Simulation summary

La2MgSiN4 (space group P3_121) was studied in r²SCAN+rVV10, where its V/N equals 14.7 Å³/atom.
Within HSE, ZnAl2P2S (space group P3m1) is found to have a m*_DOS,h (HSE06) of 1.07 m0, a hole Fermi surface complexity factor (HSE06) of 1.6, a HSE06 hole effective mass along the lightest direction of 0.57 m0, a HSE06 hole effective mass along the heaviest direction of 3.31 m0, a HSE06 minimum direct VB1–VB2 splitting near the VBM of 0.04 eV and an assured hole Fermi surface complexity factor (HSE06) of 1.6.
La2NiO3F2 (space group C2/c) was studied in r²SCAN+U, where its highest magnetic moment on any atom equals 1.68 μ_B, its volume magnetization μ_0M equals 0.00 T and its FM stabilisation energy against the most favourable competing order equals -69.1 meV per magnetic atom.
Within r²SCAN, Li17In21O40 (space group Cm) is found to have a compression modulus of 110 GPa.
The (100) facet of Re2O7 (space group Cmc2_1) was studied in r²SCAN, where its valence band maximum below the vacuum level equals 9.18 eV.
The (110) surface of Ti2NbN3 (space group P4/nmm) was studied in r²SCAN, where its WF equals 2.87 eV.
Within r²SCAN, Mg2CoNiIr2 (space group Cmcm) is found to have a V/N of 14.6 Å³/atom.
The (10-10) surface of Tl2Si4O9 (space group P63/m) was studied in G₀W₀@r²SCAN, with the vacuum from r²SCAN, where its ionisation potential of the most stable crystal face from one-shot GW equals 7.65 eV and its depth of the G0W0 conduction band minimum below the vacuum level at the most stable surface equals 1.93 eV.